Simulation summary

Calculations on orthorhombic Al₅PAs₄ (Imm2) with MACE-MPA-0 (machine-learned potential) yield a modulus of rigidity (Hill average) of 37.25 GPa, an aggregate Young's modulus Y (VRH) of 97.82 GPa, a νH of 0.313, a Vickers hardness predicted by an empirical model of 5.625 GPa, a polycrystalline longitudinal sound velocity of 6.353 km/s and a polycrystalline transverse sound velocity of 3.315 km/s.
Calculations on tetragonal Fe₆GaIn (P4/mmm) with PBEsol yield a density of states within about 0.2 eV of the Fermi energy of 0.463 states/eV per atom, a spin polarization around the Fermi energy of -32.33 %, a modulus of rigidity (Hill average) of 69.87 GPa, an aggregate Young's modulus Y (VRH) of 185.8 GPa, a C11 of 225.8 GPa and a C12 of 158.2 GPa.